HSE06 hybrid DFT run on cubic yttria (space group Ia-3), point defect Ge_Y, charge-state-specific ground-state geometry (remark: not checked against measurements) finished: relaxation volume of the defect with charge -1, electron chemical potential at the VBM = 5.9 Å3, trace of the relaxation volume tensor for q = -1, E_F at the CBM = 1.3 Å3, lower bound over defect orientations of the formation energy change per unit tensile biaxial strain in the (001) plane, charge -1, Fermi level at VBM = -76 meV/%, upper bound over defect orientations of the formation energy change per unit tensile biaxial strain in the (001) plane, charge -1, Fermi level at VBM = -27 meV/%, minimum ∂E_form/∂ε over orientations, uniaxial tension along [110] with lateral relaxation, charge state -1, Fermi level at E_v = -40 meV/%, maximum strain derivative of the defect formation energy over orientations, uniaxial tension along [110], charge state -1, Fermi level at the VBM = 8 meV/%
CCSD(T)//ωB97X-D3(BJ) run on CrO(OH) + O⁻ channel of DEA to gaseous CrO2(OH) (remark: not checked against measurements; some of this molecule's thresholds have a large triples correction; spin-contaminated) finished: thermodynamic energy threshold E_thr at 0 K = 3.58 eV
rev-vdW-DF2 run on cyclo[CH(Si)CHCHCHCH] adsorbed on RuSi(110) (CsCl structure) with mixed Ru/Si termination (remark: some starts fell apart, so it may be short-lived) finished: Bader net charge Q_ads = 0.01 e, adsorption-induced work function change at a coverage of one adsorbate per 0.97 nm² = -0.94 eV, highest harmonic wavenumber of the adsorbate = 3099 cm-1
r²SCAN+rVV10//rev-vdW-DF2 run on Mo((CH3)3CN)2(N(CH3)2)2 adsorbed on Mo(110) (remark: the same calculation in rev-vdW-DF2 missed its lab check on binding energies) finished: adsorption Gibbs free energy ΔG_ads(T, p) at T = 200 °C and p = 10 Pa, harmonic approximation = -3.43 eV, adsorption Gibbs free energy ΔG_ads(T, p) at T = 300 °C and p = 10 Pa, harmonic approximation = -3.03 eV, adsorption Gibbs free energy ΔG_ads(T, p) at T = 400 °C and p = 10 Pa, harmonic approximation = -2.63 eV
ωB97X-D3(BJ) run on gaseous GeOF, name: fluorooxogermanium finished: Hirshfeld partial charge on germanium = 0.55 e, Hirshfeld partial charge on oxygen = -0.32 e, Hirshfeld partial charge on fluorine = -0.23 e, Hirshfeld spin population ρ_spin(Ge) = 0.37, Hirshfeld spin population ρ_spin(O) = 0.55, Hirshfeld spin population ρ_spin(F) = 0.09
transition-state theory on ωB97M(2)//ωB97M-V run on the gas-phase reaction Zr(iPr)4 → ZrH(iPr)3 + propene (remark: not checked against measurements; the saddle lies below the separated products) finished: log10 of the high-pressure-limit rate constant in s⁻¹ at 200 °C = 0.3, log10 of the high-pressure-limit rate constant in s⁻¹ at 300 °C = 2.4, log10 of the high-pressure-limit rate constant in s⁻¹ at 400 °C = 3.9
r²SCAN+rVV10 run on one Pt atom on free-standing monolayer h-BN with a single B vacancy whose 3 rim atoms are replaced by O, where it lands finished: Bader charge of Pt = -0.10 e, local magnetic moment on the Pt atom from Hirshfeld partitioning = 0.00 μ_B, spin moment of the whole cell (N↑ − N↓) = 0 μ_B, distance of closest approach between Pt and N atoms = 2.00 Å
PBEsol (partly with r²SCAN force constants) + T-matrix and Boltzmann transport run on C (space group Fd-3m), Y on C's site, charge -1, no free-carrier scattering, 1e20 defects/cm³ (remark: the same calculation in r2SCAN missed its lab check on dopants that give free carriers; from a small supercell, whose images affect the defect strongly) finished: ⟨τ_ph-def⁻¹⟩ at 4 THz (IFC perturbation only) = 10 ns⁻¹, ⟨τ_ph-def⁻¹⟩ at 6 THz (IFC perturbation only) = 310 ns⁻¹, ⟨τ_ph-def⁻¹⟩ at 8 THz (IFC perturbation only) = 450 ns⁻¹, ⟨τ_ph-def⁻¹⟩ at 12 THz (IFC perturbation only) = 100 ns⁻¹, ⟨τ_ph-def⁻¹⟩ at 16 THz (IFC perturbation only) = 180 ns⁻¹, ⟨τ_ph-def⁻¹⟩ at 24 THz (IFC perturbation only) = 130 ns⁻¹
ωB97X-D3(BJ) run on gaseous YOCl⁺, doublet, cation of: chlorooxoyttrium finished: Y-O internuclear distance = 2.000 Å, Y-Cl internuclear distance = 2.337 Å, θ(Cl–Y–O) = 110 deg
transition-state theory on r²SCAN+rVV10 run on non-crystalline Ta2O5 with 4.7 surface OH groups per square nanometer, reaction O-H* + RuCp2 → O-Ru(C5H5)* + CpH (RuCp2 = bis(cyclopentadienyl)ruthenium), lateral cell area 1.27 nm², under 10 Pa of gas (remark: not checked against measurements; one patch of a glass that a learned potential made; the slab has a lower form) finished: Arrhenius activation energy for desorption of the gaseous product at 250 °C = 1.28 eV, log10 of the pre-exponential of the product desorption step in s⁻¹ at 250 °C = 18.2, 250 °C desorption rate constant of the gaseous product, as log10(k/s⁻¹) = 5.8
HSE06 on r²SCAN+rVV10 geometries run on tetragonal (P42/nmc) Hf0.5Zr0.5O2 with La on 6.25% of the cation sites, Si on 3.12% of the cation sites and compensating vacancies on 1.56% of the O sites, stress-free, one quasi-random Zr15Hf14La2SiO63 cell (remark: not checked against measurements) finished: theoretical energy band gap (counting any defect levels) = 5.77 eV
rev-vdW-DF2//r²SCAN+rVV10 run on rearranged form of bare C54-TiSi2(001), after adsorbing 3.8 H per nm², reaction H(g) → H(surface), surface area of 1.57 nm² per cell (remark: not checked against measurements) finished: mean differential reaction energy over the range from zero to this coverage = -2.57 eV
r2SCAN meta-GGA run on vacancy-compensated Mg-doped Pca2₁ HfO2, Mg on 3.12% of cation sites and vacancies on 1.56% of O sites, (111) film with ε_xx = ε_yy = -3% in the film plane, one quasirandom Hf31MgO63 supercell, monodomain, index 1 for the long axis, index 3 for the polarization direction relative to fluorite (remark: not checked against measurements) finished: C11 = 443 GPa, C22 = 428 GPa, C33 = 415 GPa, C23 = 147 GPa, C13 = 144 GPa, C12 = 184 GPa
r²SCAN+rVV10 with HSE06 band edges run on 2H-tungsten disulphide, point defect Co_i (remark: a lower state may be missing) finished: E_ZPL (hole capture, initial charge -1) = 0.89 eV, Franck–Condon relaxation energy on hole trapping by the -1 charge state = 0.09 eV, average phonon energy ⟨ħω⟩ for hole trapping at a defect of charge -1 = 38 meV, lower limit of the Huang-Rhys parameter for hole capture at q = -1 = 2.5, classical barrier for nonradiative hole capture in charge state -1 = 1.65 eV, 300 K emission peak width (FWHM) for capture of a VBM hole by the -1 charge state = 0.18 eV
r²SCAN-D4//ωB97X-D3(BJ) run on gas-phase electron-impact dissociative ionization GeHI + e⁻ → H⁺ + GeI + 2e⁻ (remark: not checked against measurements) finished: thermodynamic energy threshold E_thr at 0 K = 16.27 eV
RPBE + transition-state theory with r²SCAN vibrations run on orthorhombic Rh2Si (space group Pnma), 0.2 atomic percent excess rhodium (remark: the same calculation in r2SCAN missed its lab check on diffusion in compounds; a lower path may exist) finished: Arrhenius activation energy of the a-axis mass-transport diffusion coefficient of complete formula units (not a tracer coefficient) at 300 °C = 3.09 eV, log10 of the mass-transport (not tracer) diffusion coefficient of whole formula units in cm²/s at 100 °C along the a axis = -42.2, log10 of the mass-transport (not tracer) diffusion coefficient of whole formula units in cm²/s at 300 °C along the a axis = -27.7, log10 of the mass-transport (not tracer) diffusion coefficient of whole formula units in cm²/s at 400 °C along the a axis = -23.7
PBE0-D3(BJ)//ωB97X-D3(BJ) run on reaction CrO2I2(g) + e⁻ → CrO2I⁺(g) + I(g) + 2e⁻ (remark: not checked against measurements; the double hybrid and the other functionals disagree; includes a large, rough spin-orbit shift; a ground state's spin is unsure) finished: thermodynamic energy threshold E_thr at 0 K = 11.69 eV
ωB97M-V//r²SCAN+rVV10 run on MoF6 adsorbate on monoclinic HfO2(001) bearing 7.6 bridging F per nm² from fluorination, molecular adsorption, coverage 0.95 nm⁻² (remark: not checked against measurements; partly dissociated, with a bond stretched by over 18%; one of several forms of this termination; the surface is metastable, as it has a lower form; at best metastable, as a reacted form is lower in r2SCAN+rVV10) finished: adsorption energy (negative if bound) = -1.69 eV
r²SCAN-D4//PBE0-D3(BJ) run on gas-phase reaction TaH(OMe)4 → Ta(OMe)3 + MeOH (remark: not checked against measurements; the saddle lies below the separated products) finished: one-step enthalpic barrier at 298 K = 231.8 kJ mol⁻¹
r²SCAN with HSE06 band edges run on alpha-Si3N4 (space group P31c), Pd on Si's site, on the 6c site with 4 N neighbours at a mean 1.74 Å, in the growth that favours it most, with chemical potentials relative to the elements of -0.28 eV for Pd and -1.6 eV for Si (remark: not checked against measurements) finished: defect formation energy at the valence band maximum (q = +2) = 5.78 eV, defect formation energy at the valence band maximum (q = +1) = 6.02 eV, defect formation energy at the valence band maximum (q = 0) = 7.20 eV, defect formation energy at the valence band maximum (q = -1) = 9.42 eV, defect formation energy at the valence band maximum (q = -2) = 12.90 eV, ΔH_f (E_F = E_VBM + E_g/2) = 6.35 eV
r2SCAN meta-GGA run on β-gallium(III) oxide (space group C2/m), point defect As_Ga, Ga site (4 × O, 1.84–1.87 Å), q = +2 (remark: such values missed their lab check) finished: initial-state O 1s ΔBE referenced to the defect-free host (1 atom, distance to defect center 1.7 Å, algebraic minimum over 2 nonequivalent sites at that distance) = 1.77 eV, mean O 1s BE shift vs. defect-free bulk in the initial-state approximation (3 atoms 1.7 Å from the defect centre, higher-valued of 2 groups at this distance) = 2.19 eV, initial-state O 1s core-level binding energy shift relative to the pristine crystal, averaged over 2 atoms at 3.3 Å from the defect center (lower value of 2 inequivalent site types at that distance) = 0.59 eV, O 1s BE(defective) − BE(pristine), initial state only, single atom, higher-valued of 2 kinds of site at 3.3 Å from the defect centre = 0.73 eV, O 1s ΔBE (initial state, defective minus perfect crystal, 3-atom average at 3.4 Å from the defect center) = 0.68 eV
r²SCAN+rVV10 run on Si(100)-(2×1):NH2,H (1 NH2 + 1 H per dimer, all NH2 on one side of the row), reaction N-H* + Zr(NMe2)4 → N-Zr(NMe2)3* + HNMe2 (first ligand exchange), in-plane supercell area of 1.18 nm² (remark: this method missed its lab check on barriers) finished: activation energy from the adsorbed state = 0.42 eV, saddle-point energy relative to the reactant asymptote = -0.58 eV, backward activation energy from the adsorbed product complex = 0.69 eV, overall ΔE‡ including the desorption step (greatest rise from any state to any that follows it) = 0.71 eV
HSE06 (relaxed in HSE06) + transition-state theory with r²SCAN prefactors run on missing oxygen atom in amorphous In-Ga-Zn oxide with In, Ga and Zn in the atomic ratio 1:2:1, simulation cell of 171 atoms, sample ID 8 (remark: a learned potential made the glass; not checked against measurements; the highest saddle's energy is only estimated; corrected for the glass's own relaxation) finished: log10 of the effective defect diffusivity in cm²/s at 100 °C, Fermi level at the conduction band minimum, including trapping at charge 0 = -21.1, log10 of the effective defect diffusivity in cm²/s at 200 °C, Fermi level at the conduction band minimum, including trapping at charge 0 = -16.7, log10 of the effective defect diffusivity in cm²/s at 300 °C, Fermi level at the conduction band minimum, including trapping at charge 0 = -13.8, log10 of the effective defect diffusivity in cm²/s at 400 °C, Fermi level at the conduction band minimum, including trapping at charge 0 = -11.8
HSE06 hybrid DFT run on corundum (aluminum oxide), point defect P_Al, charge +1, spin 1/2, about C3 symmetry, nucleus: Al with 6 O at 1.83 to 1.97 Å, 3.67 Å from the atom with the most spin, mean of 3 alike (remark: this charge is never the stable one) finished: e²qQ/h of ²⁷Al = -2.76 MHz, EFG asymmetry parameter η = 0.82, N↑ − N↓ in the atom's Voronoi cell = 0.003 electrons, net s-electron spin within the atom's projector augmented-wave sphere = 0.001 electrons, p contribution to the site's PAW-sphere spin magnetisation = 0.001 electrons, N_d↑ − N_d↓ in the atom's PAW sphere = 0.001 electrons
a collision-limit estimate on PBE0-D3(BJ) run on the gas-phase reaction GaEt3 → GaEt2 + Et (remark: not checked against measurements) finished: log10(k∞,max/s⁻¹) at 200 °C = -10.9, log10(k∞,max/s⁻¹) at 300 °C = -5.5, log10(k∞,max/s⁻¹) at 400 °C = -1.7
transition-state theory on rev-vdW-DF2//r²SCAN+rVV10 run on amorphous Si2N2O with 1.7 NH2, 3.4 OH and 3.4 NH per nm², reaction O-H* + GeCl4 → O-GeCl3* + HCl, 1.18 nm² cell, gas at 10 Pa (remark: this method missed its lab check on sticking probabilities; includes a surface proton's move; its edge-sharing tetrahedra may be unusually reactive; one patch of a glass that a learned potential made; the adsorbed by-product has given its proton to another atom; the slab has a lower form; with estimated vibrations) finished: log10 of the net rate per site in s⁻¹ at 150 °C, ignoring competing reactions = -2.1, log10 of the net rate per site in s⁻¹ at 250 °C, ignoring competing reactions = -1.9, log10 of the net rate per site in s⁻¹ at 350 °C, ignoring competing reactions = -1.8, log10 of the net rate per site in s⁻¹ at 450 °C, ignoring competing reactions = -1.6
r²SCAN+rVV10 run on Ce-doped antipolar orthorhombic Pbca Hf0.5Zr0.5O2 with 6.25% of the cation sites occupied by Ce, film constrained in plane to the (111) net of the polar phase, biaxially strained by +2%, own lowest-energy orientation, alloy modeled by one Hf15Zr15Ce2O64 SQS finished: average volume per cation = 34.59 Å3, mean of the two in-plane normal stresses (positive in tension) = 7.7 GPa
scalar-relativistic r²SCAN run on free pair of neutral oxygen and indium atoms, spin-polarized (unrestricted), lowest state found finished: ⟨S²⟩(R = 0.2 Å) = 0.77, ⟨S²⟩(R = 0.25 Å) = 0.76, ⟨S²⟩(R = 0.3 Å) = 0.76, ⟨S²⟩(R = 0.35 Å) = 0.76, ⟨S²⟩(R = 0.4 Å) = 0.76, ⟨S²⟩(R = 0.45 Å) = 0.76
transition-state theory on CCSD(T)//PBE0-D3(BJ) run on gas-phase reaction SnMe(NMe2)3 + H2O → Sn(NMe2)3(OH) + CH4 (remark: not checked against measurements; the barrier from the reactants' complex may be much higher) finished: log10(k′/s⁻¹), with k′ the pseudo-first-order rate constant at 100 Pa co-reactant and 200 °C = -13.5, log10(k′/s⁻¹), with k′ the pseudo-first-order rate constant at 100 Pa co-reactant and 300 °C = -10.8, log10(k′/s⁻¹), with k′ the pseudo-first-order rate constant at 100 Pa co-reactant and 400 °C = -8.8
LC-ωPBE-D3(BJ)/SMD//B3LYP-D4 run on HF-induced Ge-Ge bond breaking in Ge(GeH3)F2-GeH3 (a germanium cluster model) in water, microsolvated by 3 additional H2O, c(etchant) = 1 mol/L, direct path without an adduct (remark: this method missed its lab check) finished: relative Gibbs energy of the pre-reactive complex (25 °C, separated reactants as zero) = 30.8 kJ mol⁻¹, Gibbs free energy of the intermediate (bond cleaved, new group on the central atom) relative to the separated reactants at 25 °C = 153.4 kJ mol⁻¹, ΔG‡ of TS2 (2 H transfers) measured from the separated reactants at 25 °C = 162.7 kJ mol⁻¹, free energy of the product complex with respect to the isolated reactants at 25 °C = 16.7 kJ mol⁻¹
PBEsol ΔSCF on r²SCAN+rVV10 geometries run on α-cristobalite SiO2(101) with 4.9 single silanols per nm², C atom (in C4H11NSi; bonded to 2 H, N and C; one of 2 alike) of the adsorbed product of the step O-SiH2(NEt2)* + H → O-SiH(NEt2)* + H2 (earlier: SiH2(NEt2)2 binds at O-H and loses NEt2 as HNEt2), coverage 0.61 per nm² (remark: its lab check passed, but had no case like this; the product may have lower forms) finished: carbon 1s ionisation energy referred to the adsorbate-free surface's vacuum level after calibration against a single measured line = 291.18 eV
HSE06 on r²SCAN geometries run on InGaZnO4 in a low-density amorphous state at 5.24 g/cm³, O vacancy holding one H (charge 0; as H on metal; the missing O was bonded to 1 In, 1 Ga and 1 Zn; nearest metals Zn at 2.1 Å, Ga at 2.2 Å, In at 2.3 Å, Zn at 2.8 Å and In at 3.0 Å) (remark: not checked against measurements; a learned potential made the glass; this form is never the stable one in HSE06) finished: square root of the second central moment of the full EPR spectrum due to In, Ga and H hyperfine interactions = 714.0 mT, root-mean-square width of the entire electron spin resonance spectrum arising from indium, gallium and hydrogen hyperfine interactions (neglecting the nucleus that broadens it most) = 8.2 mT, fractional spin participation ratio in a supercell of approximately 170 atoms = 0.022